DFT results

A hafnium–vacancy defect pair (HfAl–VAl) in AlN (charge 0, spin 1, about Cs symmetry, nucleus: Al with 4 N at 1.87 to 1.89 Å, 1.89 Å from the atom with the most spin, mean of 2 alike) was studied in r2SCAN on HSE06 geometries (remark: the isotropic part lacks core polarization), where its ²⁷Al isotropic hyperfine coupling constant equals -13.3 MHz and its axial part b of the aluminum-27 hyperfine interaction (A∥ = A_iso + 2b) equals 0.55 MHz.
Within PBEsol on HSE06 geometries, Ge on Al's site next to N on O's site in alpha-Al2O3 [R-3c] (charge +1, spin 1/2, about C1 symmetry, nucleus: Al with 5 O at 1.82 to 2.01 Å and 1 N at 2.10 Å, 2.1 Å from the atom with the most spin) (remark: the isotropic part lacks core polarization) is found to have a ²⁷Al isotropic hyperfine coupling constant of 3.05 MHz and an axial part b of the aluminum-27 hyperfine interaction (A∥ = A_iso + 2b) of 3.37 MHz.